According to DFT (r2SCAN), a neutral iridium monovacancy in tetragonal Ga₅IrZr (space group P4/mmm, no. 123) (28-site supercell) has a mean density of states in a window of roughly ±0.4 eV centred on E_F of 0.336 states/eV per atom. At the r²SCAN+SOC level, a (112̄0) slab of rhombohedral Al₃Cu₃Ag (space group R3m, no. 160) (6.9 Å thick) (remark: doubtful: it includes the strain energy of another functional's geometry) shows an E_surf of 1.2 J/m2. According to DFT (r2SCAN), a (110) slab of monoclinic Pd₅Ge (space group C2/m, no. 12) (13.3 Å thick) has an E_vac − E_F of 5.0 eV. According to DFT (PBEsol), a neutral tin monovacancy (8-fold site) in tetragonal Sn₂HfSiO₈ (space group I4̄m2, no. 119) (48-site supercell) has a net spin magnetisation per cell of 4 μ_B and a maximum spin magnetic moment on a single atom of 0.355 μ_B. According to optB86b-vdW, a film with its surfaces parallel to the (101) planes of RhNb (ca. 11 Å thick, outermost niobium exchanged for tantalum) has an E_vac − E_F of 4.7 eV. According to TM, monoclinic Al₂MgSe₂S₂ (space group C2, no. 5) has a formation energy per atom of -1.1 eV atom⁻¹. According to PET-OMat-S (machine-learned potential), cubic metallic lithium (Li) (space group Im3̄m, no. 229) has a G_VRH of 3.77 GPa, a Hill-averaged Young's modulus of 10.32 GPa, an elastic constant C11 of 13.96 GPa, an elastic constant C12 of 12.72 GPa, an elastic constant C44 of 9.79 GPa and a Poisson's ratio ν_H in the Hill approximation of 0.369. Experiment gives Li (Im-3m) a shear modulus of 4.2 GPa (β (bcc, A2)), a Young's modulus of 11.7 GPa (bcc), a C11 of 13.42 GPa (bcc, single crystal, 298 K, adiabatic), a C12 of 11.4 GPa (300 K), a C44 of 8.78 GPa (bcc, single crystal, 298 K) and a Poisson's ratio of 0.36 (bcc, 298 K). At the HISS level, a (110) slab of cubic SnZnCoRh (space group F4̄3m, no. 216) (8.6 Å thick) (remark: doubtful: it includes the strain energy of another functional's geometry) shows an E_surf of 1.2 J/m2. At the DFT (r2SCAN) level, a (100) slab of tetragonal PdSr₂ (space group I4/mcm, no. 140) (3.7 Å thick) shows an E_surf of 0.6 J/m2. According to hybrid DFT (HSE06), a neutral zinc monovacancy in cubic ordered Zr₀.₅Ti₀.₅Zn₂ (space group F4̄3m, no. 216) (24-site supercell) has a mean density of states in a window of roughly ±0.4 eV centred on E_F of 0.359 states/eV per atom, a spin polarization ratio near the Fermi energy of 1.33 % and a maximum spin magnetic moment on a single atom of 1.623 μ_B. At the PBEsol+SOC level, a (100) slab of tetragonal NiMn₃ (space group I4/mmm, no. 139) (3.5 Å thick) shows a calculated band gap of 0.0 eV. At the PET-OMat-S (machine-learned potential) level, rhombohedral AgRu₂Y₄ (space group R3̄m, no. 166) shows a G_VRH of 25.70 GPa, a Hill-averaged Young's modulus of 69.50 GPa, an elastic constant C11 of 108.0 GPa, an elastic constant C12 of 64.17 GPa, an elastic constant C13 of 63.72 GPa and an elastic constant C33 of 106.2 GPa. At the DFT (r2SCAN) level, orthorhombic GaAlZr₁₀Hf₂Sb₄ (space group Imm2, no. 44) shows a V/N of 22 Å3/atom. According to hybrid DFT (HSE06), a neutral Ga vacancy in Ga2Al (space group P4/mmm) (54-atom cell) has a mean density of states in a window of roughly ±0.4 eV centred on E_F of 0.345 states/eV per atom. At the hybrid DFT (HSE06) level, a (112̄0) slab of hexagonal NiRu₃ (space group P6̄m2, no. 187) (4.0 Å thick) shows a mean density of states in a window of roughly ±0.2 eV centred on E_F of 0.712 states/eV per atom. According to DFT-LDA, a two-dimensional structure of monoclinic VHf₂S₃Se₃ (space group Cm, no. 8) (2 monolayers) has a mean density of states in a window of roughly ±0.2 eV centred on E_F of 0.534 states/eV per atom, a spin polarization ratio near the Fermi energy of 90.23 % and a maximum spin magnetic moment on a single atom of 1.157 μ_B. According to DFT (r2SCAN), a neutral N vacancy in Hf6CN2 (space group P-31m) (27-atom cell) has a mean density of states in a window of roughly ±0.4 eV centred on E_F of 0.663 states/eV per atom. At the DFT (PBEsol) level, tetragonal Co₄ZrGe₆ (space group I4̄2m, no. 121) shows a B_0 of 156 GPa. At the PET-OMat-S (machine-learned potential) level, Pb2Cd2Sn4TeS7 (space group Cm) shows a G_VRH of 11.73 GPa, a Hill-averaged Young's modulus of 30.37 GPa, a highest phonon frequency at q = 0 for the cell used in the calculation of 241.4 cm-1, a ΔH_mix relative to PbCdSn₂Te₄ (Imma) and PbCdSn₂S₄ (Imma) of -2.374 meV atom⁻¹, a Poisson's ratio ν_H in the Hill approximation of 0.294 and a longitudinal acoustic velocity (polycrystalline average) of 2.672 km/s. At the hybrid DFT (HSE06) level, a (100) slab of tetragonal ZrHfN₂O (space group I4mm, no. 107) (4.0 Å thick) shows a calculated minimum direct energy gap of 4.418 eV. According to hybrid DFT (HSE06), MgNi6Ga8 (space group R-3) has a mean density of states in a window of roughly ±0.4 eV centred on E_F of 0.237 states/eV per atom. At the r²SCAN+rVV10 level, a neutral nickel monovacancy (site 1 of 3) in tetragonal Ni₄IrLa₂Sb₃ (space group P4̄m2, no. 115) (30-atom supercell, elemental reference states) (remark: doubtful: it includes the strain energy of another functional's geometry) shows a ΔE_f of 0.3 eV. According to DFT (r2SCAN), silicon at the nitrogen position (site 4 of 5) in orthorhombic ordered Sc₀.₇₅Ga₀.₂₅N (space group Pmmm, no. 47) (x_Si = 12.5%) has an a-axis length of 3.200 angstrom, a lattice parameter b of 4.397 angstrom, a c-axis length of 14.51 angstrom, an average distance from the impurity site to the 6 nearest atoms of 2.834 angstrom and a volumetric strain based on volume per atom of 16.62 %. According to WC, orthorhombic Ga₆Co₄TiSc (space group Amm2, no. 38) (remark: doubtful: the average over energy may be far from the value at the Fermi level itself, and can even change the other way) has a mean density of states in a window of roughly ±0.4 eV centred on E_F of 0.663 states/eV per atom. According to HSE06+D3(BJ), a sheet of Bi2Sb4SeTe8 (space group C2/m) (1 layer) has a m_e* of 0.11 m₀. According to PBEsol+DMFT, a film with its surfaces parallel to the (100) planes of Al₂Ga₂Mn₃ (~8 Å thick, indexed on the ordered crystal's axes, outermost Al replaced by Sn) has a calculated band gap of 0.0 eV. At the hybrid DFT (HSE06) level, a neutral nitrogen monovacancy (next to 3 Al) in monoclinic Al₃In₃N₄As₂ (space group Cm, no. 8) (36-site supercell) shows a mean density of states in a window of roughly ±0.4 eV centred on E_F of 0.127 states/eV per atom. According to PET-MAD-S 1.6 (machine-learned potential), a neutral gallium monovacancy in orthorhombic GaTa₅B₂ (space group Fmmm, no. 69) (32-atom supercell, elemental reference states) has a ΔE_f of 3.2 eV. According to DFT (PBEsol), magnesium at the titanium position in half-Heusler PtTiGe (space group F4̄3m, no. 216) (site fraction 1/8) has a ΔE_sub of 1.6 eV. At the r²SCAN+rVV10 level, cubic Co₂₁Mn₂B₆ (space group Fm3̄m, no. 225) shows a mean density of states in a window of roughly ±0.4 eV centred on E_F of 0.929 states/eV per atom, a spin polarization ratio near the Fermi energy of -53.58 % and a maximum spin magnetic moment on a single atom of 3.542 μ_B. According to rVV10, Ta substituting for Mo (next to 5 S and 1 Se) in Mo2V2S7Se (space group P1) (1 in 4) has a mean density of states in a window of roughly ±0.4 eV centred on E_F of 0.608 states/eV per atom, a spin polarization ratio near the Fermi energy of -1.87 %, a net spin magnetisation per cell of 1.168 μ_B and a maximum spin magnetic moment on a single atom of 0.374 μ_B. According to DD-r²SCANH, Fe substituting for Mg in Mg2C3 (space group Pnnm) (1 in 16) (remark: doubtful: the step to a band edge, which was taken from another method's bands, may not hold here) has a calculated largest gap near E_F of 2.533 eV and a calculated ε(lowest unoccupied) − ε(highest occupied) of 2.533 eV.